Computed values

crystal & space group & system & theory & result \\
\hline
MgPbGe$_2$N$_4$ & Cm, no. 8 & at 4 GPa & PBE0@PBE & calculated lowest direct band-gap energy E$_{dir}$ 3.066 eV \\
Sn2GeSi & R3m & -3% uniaxial strain along [0001] & GFN1-xTB (tight binding) & E(ε) − E(0) 6.013 meV/atom; uniaxial stress (tension positive) -2.176 GPa \\